beta-gallium oxide (space group C2/m), Zn$_\text{Ga}$ center, 4-fold O-coordinated Ga site, mean distance 1.84 Å, total magnetic moment 2 μB for q = +1 and 1 μB for q = 0, metastable configuration for q = 0 by DD-r2SCAN (remark: the host also self-traps holes; from an extrapolated curve; such barriers missed their lab check, and real ones can be far lower) => classical capture barrier from the configuration-coordinate curves (hole capture at charge 0) 0.02 eV
N$_{2}$_ads → 2 N_ads on Ir(111) (NH precoverage = 7.8 nm⁻²), A = 1.03 nm² by harmonic transition-state theory on optB88-vdW//rev-vdW-DF2 (remark: the same calculation in rev-vdW-DF2 missed its lab check on clean surfaces' barriers; the layer has a lower arrangement that the search missed; the layer rearranges into a higher form than its reference, and a lower one may exist) => log10 of the backward rate constant in s⁻¹ (300 °C, per site at unit coverages) -2.5, log10 of the reaction probability per collision from the gas (300 °C, if the layer doesn't block it) -31.8
β-Si3N4(0001) with 6.0 NH2 and 6.0 NH per nm², band of the Si-N stretch of NH2 bonded to Hf and Si (4 modes per cell) at the reacting site after the step N-HfCl3* + NH3 → N-HfCl2(NH2)* + HCl (earlier: HfCl4 binds at N-H and loses Cl as HCl), 1.5 nm² cell by PBEsol (remark: not checked against measurements; the product may have lower forms; less sure, as it couples to atoms that were held; rough, from few k-points) => infrared intensity (per cell, summed over both in-plane directions) 680 km/mol
amorphous oxide with a metal composition of In:Ga:Zn = 2:3:1, In atom (bonded to 6 O; 2.61 Å from the defect) at interstitial H (charge +1; as a hydroxyl; nearest metals Ga at 2.3 Å, In at 2.6 Å, In at 2.7 Å, In at 2.9 Å and In at 2.9 Å) by r2SCAN (remark: not checked against measurements; a learned potential made the glass; without the cell's charged background, about 0.2 eV higher per unit of positive charge; with the core hole its sign may differ) => initial-state In 1s binding-energy shift (relative to its element's mean in the defect-free film) 0.08 eV, initial-state In 1s binding-energy shift (relative to the same atom without the defect) -0.09 eV
Cu(100) + 23.7 F/nm² (adsorbed on the bare surface), removal of one surface atom as Cu(g), cell area 1.01 nm² by r2SCAN+rVV10 (remark: not checked against measurements; a rebuilt layer, which a real surface needn't reach; an upper bound) => removal energy (at the easiest site found, with any ligands taken from the surface) 4.39 eV
Al(CH$_{3}$CH(CH$_{2}$)CH$_{3}$)F$_{2}$/RuAl(110) (Al/Ru-terminated) by r2SCAN+rVV10//rev-vdW-DF2 (remark: the same calculation in rev-vdW-DF2 missed its lab check on binding energies; the slab's lower magnetic state isn't used) => harmonic free energy of adsorption at 10 Pa (200 °C) -0.88 eV, harmonic free energy of adsorption at 10 Pa (300 °C) -0.61 eV, harmonic free energy of adsorption at 10 Pa (400 °C) -0.34 eV
corundum (alumina), Ir$_\text{i}$ center, charge +3, atom: Ir with 6 O at 1.98 to 2.08 Å and 2 Al at 2.26 to 2.56 Å, part of the defect by r2SCAN ΔSCF (remark: such values missed their lab check, which had only other elements; metastable, as the same atoms form a lower defect; the frozen core may make Ir's shifts too large) => core-level Ir 4f binding-energy shift (relative to Ir on Al's site at charge 0) 1.93 eV, initial-state part of the Ir 4f shift (relative to Ir on Al's site at charge 0) 2.01 eV, final-state (screening) part of the Ir 4f shift (relative to Ir on Al's site at charge 0) -0.08 eV
CCCHC(C)O* → CCCHCC* + O* step on a θ-CuAl$_{2}$(101) slab with mixed Al/Cu termination by harmonic transition-state theory on optB88-vdW//rev-vdW-DF2 (remark: the same calculation in rev-vdW-DF2 missed its lab check on barriers; the surface itself rearranges; a much lower path may exist) => log10 of the forward rate constant in s⁻¹ (200 °C) 0.0, log10 of the forward rate constant in s⁻¹ (300 °C) 2.3, log10 of the forward rate constant in s⁻¹ (400 °C) 3.9, log10 of the backward rate constant in s⁻¹ (300 °C, per site at unit coverages) -5.9
WO3 (space group P21/c), Cd on W's site by HSE06 (remark: a charge may not be stable; the carriers may be the host's own; the host's gap is unsure) => transition level above valence band (+4/+3) 0.68 eV, transition level below conduction band (+4/+3) 2.48 eV
interstitial H in amorphous In-Ge oxide (In:Ge = 5:1), Fermi level at the conduction band minimum, against ½H2 by HSE06 (remark: a learned potential made the glass; not checked against measurements) => standard deviation over samples of the formation energy at the most stable site (charge +1) 0.26 eV, standard deviation over samples of the formation energy at the most stable site (charge -1, counting only the hydride at -1) 0.18 eV
amorphous InGaZnO4 with 6.9 OH per nm², surface O atom (bonded to Zn and Ga, and to Hf of the adsorbate; 0.5 Å below the adsorbate-free surface's top heavy atom) beside reacted Hf(NEtMe)4 (turned into C12H33HfN4 (with H from the slab, on Ga and O)), coverage 0.43 per nm² by r2SCAN+rVV10 (remark: one small patch, and a learned potential made the glass; the surface is metastable, as it has a lower form; other products may be lower) => bond length O-Zn 1.87 Å, bond length O-Ga 1.94 Å, bond length O-Hf (to the adsorbate) 2.09 Å
K at an Ta site in a-Ta$_{50}$Si$_{20}$N$_{30}$, site average by RPBE on r2SCAN geometries (remark: not checked against measurements; a learned potential made the glass; some hops end in hardly any well; only 1 site gave a value; sites were chosen for an easy hop of the host's atom) => barrier to hop into a neighbouring Ta vacancy 0.83 eV, activation energy of the vacancy hop relative to Ta's own (barrier difference less binding) -1.79 eV
Mo(110) covered by half a monolayer of O in 3-fold hollow sites with (2×1) periodicity, band of the symmetric C-H stretch of CH3 bonded to Si (3 modes per cell) at the reacting site after the step SiMe3(NMe2) → SiMe3* + NMe2*, simulation cell of 1.1 nm² by rev-vdW-DF2 (remark: not checked against measurements; the product may have lower forms) => infrared intensity (per cell, field normal to the surface) 6.2 km/mol
SiO$_{2}$(101) (α-cristobalite, 4.9 single silanols/nm²), band of the O-H stretch of OH bonded to Hf (the 2nd highest in wavenumber of 3 such; one mode per cell) at the reacting site before the step Hf-O-H* + Zr(NMe2)4 → Hf-O-Zr(NMe2)3* + HNMe2 (earlier: HfCl4 binds at O-H and loses Cl as HCl, then H2O replaces the grafted group's Cl with OH, releasing HCl (three times)), simulation cell of 1.6 nm² by PBEsol => mean length of the stretching bonds 0.969 Å
m-ZrO$_{2}$ (space group P21/c) with substitutional La at 6.25% and Sc at 6.25% of cation sites plus charge-compensating vacancies at 3.12% of O sites, fully relaxed, single Zr$_{28}$La$_{2}$Sc$_{2}$O$_{62}$ SQS by r2SCAN (remark: not checked against measurements; a more distorted form of the stress-free polar phase is lower) => energy relative to the polar Pca21 phase -30.8 meV per formula unit
AlSb (space group F-43m), H on Sb's site, neutral, H relaxed off the site, like an interstitial beside a vacancy by PBEsol => distance from H to Al (the nearest Al among the neighbors of H and of its starting site) 1.63 Å, distance from H to Al (the 2nd to 3rd nearest Al among the neighbors of H and of its starting site) 2.86 Å, distance from H to Al (the 4th nearest Al among the neighbors of H and of its starting site) 3.50 Å, distance from H to Sb (the 2 nearest Sb among the neighbors of H and of its starting site) 3.53 Å
gas-phase protolysis Ti(N(CH3)2)4 + (CH3)2NNH2 → Ti(CH3N(CH3)NH)(N(CH3)2)3 + HN(CH3)2 by ωB97X-D3(BJ) => Ti-N distance (reacting bond in the first reactant) 1.90 Å, Ti-N Mayer bond order (reacting bond in the first reactant) 0.96, Hirshfeld charge on the Ti in the first reactant 0.51 e, H-N distance (reacting bond in the second reactant) 1.01 Å, H-N Mayer bond order (reacting bond in the second reactant) 0.99
hafnium carbide (space group Fm$\bar{3}$m), vacancy-mediated migration of osmium, Hf-site substitutional–vacancy pair, vacancy also on the Hf site by PBEsol on r2SCAN geometries (remark: not checked against measurements; a lower path may be missing; activation energies built on it missed their lab check) => migration barrier (in all three dimensions) 6.07 eV, top of the highest hop in which the guest moves (above the lowest guest-vacancy pair) 6.07 eV
4H-silicon carbide, As$_\text{Si}$-Be$_\text{Si}$ complex, 4H polytype, charge 0, spin 1/2, on the hexagonal site of Si and the quasi-cubic site of Si, about C1 symmetry, nucleus: Be with 3 C at 1.81 to 1.84 Å, part of the defect, 2.26 Å from the atom with the most spin by DD-PBE0 on HSE06 geometries => isotropic ⁹Be hyperfine coupling a 2.06 MHz, axial ⁹Be hyperfine coupling b (A∥ = a + 2b) -1.46 MHz, quadrupole coupling eQVzz/h of ⁹Be 1.59 MHz, net spin on the atom (in its Voronoi cell) 0.057 electrons
Ti (space group P63/mmc), free-standing 1.39 nm thick (0001) film, 6 atomic layers, 300 K, current along [1-100] by PBEsol on rescaled r2SCAN geometries (remark: not checked against measurements; functionals differ widely on its moments) => ballistic conductance per width 15.4 G₀/nm, ballistic conductance per cross-sectional area 0.870 ×10¹⁵ S/m², ratio to the bulk's ballistic conductance per area 1.38, ratio to the bulk's conductivity (at the same constant relaxation time) 1.10, share of the ballistic conductance in the majority spin channel 51 %
Mg/Mo co-substituted Pca2₁ HfO$_{2}$ (Mg on 3.12% of cation sites, Mo on 3.12% of cation sites), fully relaxed at zero stress, one Hf$_{30}$MgMoO$_{64}$ special quasirandom structure, uniform switching path that exchanges the polar and spacer layers by r2SCAN+rVV10 (remark: another path to the same state is lower) => volume per cation site (at the transition state) 35.09 Å³, theoretical band gap (at the transition state) 2.53 eV
interstitial O near the interfaces of the HfO$_{2}$/SiO$_{2}$ stack on Si(001), 0.8 Å into Si from interface 1, upper Si(001)/SiO$_{2}$ interface, 2 Si bonds at q = 0, 2 Si bonds at q = -2 by HSE06 (remark: one site in one model; one charge is only metastable; the defect moves or rebonds away from this site; not converged with the cell's size; its depth differs with its charge; this method missed its lab check) => transition level above valence band of Si (-1/-2) -3.44 eV, transition level below conduction band of Si (-1/-2) 4.57 eV, transition level above valence band of amorphous SiO2 (-1/-2) 0.43 eV, transition level below conduction band of amorphous SiO2 (-1/-2) 7.04 eV, transition level above valence band of amorphous HfO2 (-1/-2) -0.25 eV, transition level below conduction band of amorphous HfO2 (-1/-2) 5.80 eV
amorphous InZnO_x (In/Zn = 5/1), O atom (bonded to 2 In and 1 Zn; 3.74 Å from the defect) at an O vacancy (charge +2; the missing O was bonded to 3 In and 1 Zn; nearest metals In at 2.2 Å, In at 2.3 Å, Zn at 2.7 Å, In at 2.7 Å and In at 3.4 Å) by LAK on r2SCAN geometries (remark: such values missed their lab check; a learned potential made the glass) => quadrupole coupling C_Q of ¹⁷O 4.26 MHz
second transition state for aqueous OH⁻ cleaving the Si-Si bond of the Si model cluster Si(OH)$_{3}$-SiF$_{3}$, 3 further explicit waters, etchant at 1 mol/L, associative path; at this point: Si-Si breaks by B3LYP-D4/C-PCM => Si-Si distance (bond to the leaving group) 2.854 Å, magnitude of the imaginary frequency 138 cm-1